alpha-alumina, Hf_{Al}–V_{O} complex, charge 0, spin 1/2, about C1 symmetry, nucleus: Al with 5 O at 1.81 to 2.02 Å, 2.69 Å from the atom with the most spin by DFT-HSE06 => quadrupole coupling constant C_Q(²⁷Al) -7.48 MHz, η_Q 0.28, spin density integrated over the atom's Voronoi cell 0.143 electrons, s contribution to the site's PAW-sphere spin magnetisation 0.021 electrons, atomic p spin population ρ_p (PAW sphere) 0.033 electrons, d-orbital spin population in the atom's PAW sphere 0.014 electrons